- CO* → C* + O* on Co/Si-terminated CoSi2(110): r2SCAN+rVV10//rev-vdW-DF2 (remark: not checked against measurements) reaction energy at infinite separation of the adsorbed species -0.36 eV